Computed values

VO2 (I4/m), (100) surface, 10.0 Å film
functional: HSE03
net magnetic moment: 0.3 μB/atom

MgAg2Sn (P4/mmm)
functional: r2SCAN+SOC
density of states within about 0.4 eV of the Fermi level: 0.278 states/eV per atom

MgCd<sub>2</sub>STe<sub>2</sub> (P3m1, No. 156), (11-20) face, 8.8 Å film
functional: DFT-LDA
electron affinity: 4.1 eV

intermetallic Mg<sub>5</sub>Zr<sub>4</sub> (I4/mmm, No. 139)
functional: GGA-PBEsol
density of states within about 0.2 eV of the Fermi level: 0.740 states/eV per atom
shear modulus (Hill average): 31.51 GPa
Young's modulus (Hill average): 80.33 GPa
elastic constant C11: 98.45 GPa
elastic constant C12: 24.69 GPa
elastic constant C13: 52.92 GPa

W2S3Te (C2/m), sheet, 3 layers
functional: BEEF-vdW
mean electron effective mass: 0.56 m_e

Y3CuAl3 (P-1), neutral Cu-on-Al antisite (next to 3 Cu), 28-atom cell
functional: GGA-PBEsol
density of states within about 0.4 eV of the Fermi level: 0.901 states/eV per atom

intermetallic Li<sub>4</sub>SrBi<sub>2</sub> (R-3m, No. 166), V<sub>Bi</sub> (q = 0), 49-atom cell, from the pure elements
functional: GGA-PBEsol
remark: doubtful
formation energy: 3.0 eV

Heusler MnCo2Si (Fm-3m)
functional: HISS
density of states within about 0.4 eV of the Fermi level: 0.346 states/eV per atom
spin polarisation near the Fermi level: -16.88 %
largest spin moment on one atom: 3.640 μB
observed: ordered moment = 3.6 μB (L21, for Mn)